{"formula": "CrF3 (chromium(III) fluoride)", "sg": "R-3, #148", "experiment": "CrF3 (hexagonal, R-3c): formation enthalpy -1159 kJ/mol, or -3.0031 eV/atom (298 K)", "xc": "r2SCAN+U", "enthalpy of formation [eV atom⁻¹]": -2.95}
{"formula": "In2ZrF6", "sg": "P42/m, #84", "xc": "DFT-PBE", "volume [Å3/atom]": 28.9}
{"formula": "CuPdAsS2", "sg": "Cmc21, #36", "xc": "DFT-PBE", "magnetic moment per atom [μB per atom]": 0.00}
{"formula": "CoF2 (cobalt(II) fluoride)", "sg": "P-3m1, #164", "xc": "DFT-HSE06", "theoretical electronic band gap [eV]": 4.99}
{"formula": "ZnHfF6", "sg": "Fm-3m, #225", "xc": "DFT-r2SCAN", "volume [Å3/atom]": 16.2}
{"formula": "CeSn3", "sg": "Pm-3m, #221", "xc": "DFT-r2SCAN", "remark": "the magnetic order is undecided", "magnetic moment per atom [μB per atom]": 0.26}
{"formula": "Ba4SbI5", "sg": "Immm", "xc": "r2SCAN+rVV10", "theoretical electronic band gap [eV]": 1.09}
{"formula": "BaBr6", "sg": "C2/c", "xc": "DFT-r2SCAN", "ρ [g cm⁻³]": 4.03, "cohesive energy [eV atom⁻¹]": 2.49}
{"formula": "Zn4AlSbTe4", "sg": "I-4, #82", "xc": "DFT-r2SCAN", "enthalpy of formation [eV atom⁻¹]": -0.47}
{"formula": "NaLiMnO2", "sg": "I212121, #24", "xc": "DFT-PBEsol", "volume [Å3/atom]": 11.3}
{"formula": "Li4Co5O10", "sg": "C2/m, #12", "xc": "r2SCAN+U", "magnetic moment per atom [μB per atom]": 0.00}
{"formula": "vacancy-ordered double perovskite cesium hexabromopalladate(IV)", "xc": "an optimally tuned hybrid (PBE-based)", "tuned SR EXX fraction [%]": 36.1, "spread of the Wannier function used for tuning [Å²]": 3.37}